Calculated properties

crystal	space group	system	method	remark	result
zinc indium sulfide Zn3In2S6	P3m1, no. 156	neutral vacancy on the In sublattice (V_In) (6-fold site), supercell size: 33 atoms	optB88-vdW	doubtful: the moment doesn't fit the electron count, so bands are partly filled on this k-mesh	M_tot per cell 1.378 Bohr magnetons; highest spin magnetic moment among all atomic sites 0.203 Bohr magnetons
strontium copper phosphide SrCuP	P6_3/mmc, no. 194	Se incorporated on the P sublattice (Se_P), substituted fraction x = 1/8	r2SCAN	doubtful	near-Fermi-level density of states (DOS, window half-width ≈ 0.4 eV) 0.202 states/eV per atom
indium aluminum gallium nitride In2AlGaN4	Pm, no. 6	-	LDA	-	isotropic shear modulus μ (Hill approximation) 80.81 GPa; E_VRH 209.4 GPa; E_mix (ref. InGaN2 and InAlN2, both Pmn21) 1.189 meV per atom; VRH Poisson's ratio 0.296; theoretical Vickers hardness (Hv, empirical model) 12.20 GPa; speed of sound (longitudinal, polycrystalline) 6.680 km s⁻¹
MoSeTe	P2_1/m, no. 11	atomically thin sheet, 1L nanosheet	r²SCAN+D3(BJ)	-	electron work function 4.76 eV
Fe2P (diiron phosphide)	P4/nmm, no. 129	-	PBE	-	a 3.464 angstrom; lattice parameter c 5.709 angstrom
TaWS3Te	P3m1, no. 156	neutral vacancy on the W sublattice (V_W), 24-atom supercell, referenced to the pure elements	r²SCAN+rVV10	doubtful: it includes the strain energy of another functional's geometry	defect formation energy 3.20 eV
Fe (iron)	I4/mmm, no. 139	neutral single vacancy (V_Fe), supercell size: 32 atoms	PBE	-	near-Fermi-level density of states (DOS, window half-width ≈ 0.4 eV) 1.293 states/eV per atom; spin polarization near the Fermi level -0.11 %; M_tot per cell 2.411 Bohr magnetons; highest spin magnetic moment among all atomic sites 2.068 Bohr magnetons
NbAs2 (niobium diarsenide)	C2/m, no. 12	(100) face, film 8.1 angstroms in thickness	LDA	-	near-Fermi-level density of states (DOS, window half-width ≈ 0.2 eV) 0.475 states/eV per atom